Calculated properties

According to r²SCAN ΔSCF on r²SCAN+rVV10 geometries, a surface Y atom (bonded to 5 O, and to O of the adsorbate; 1.5 Å below the adsorbate-free surface's top heavy atom; one of 3 alike) beside the adsorbed product of the step OH* + MeSO3H → O3SMe* + H2O on hydroxylated bixbyite Y2O3(111) surface with 3.1 bridging OH groups per nm² (areal coverage of 0.52 per square nanometer) (remark: its lab check passed, but had no case like this; its calibration, in a metal, may not carry over; the product may have lower forms; less sure for a transition metal in a compound) has an Y 3d5/2 binding energy (referenced to the vacuum level of the adsorbate-free surface, calibrated to one measured line) of 160.14 eV. At the HSE06 on r²SCAN+rVV10 geometries level, polar orthorhombic (Pca21) Hf0.5Zr0.5O2 with Ba on 3.12% of the cation sites and compensating vacancies on 1.56% of the O sites ((001) film at -1% biaxial strain, one quasi-random Zr16Hf15BaO63 cell, uniform polarization reversal with the polar and spacer layers swapping roles) (remark: not checked against measurements) shows a ferroelectric switching barrier of 67.3 meV per formula unit.